| crystal | space group | method | cohesive energy [eV per atom] |
|---|---|---|---|
| GaPd2 | Pnma | r²SCAN | 4.32 |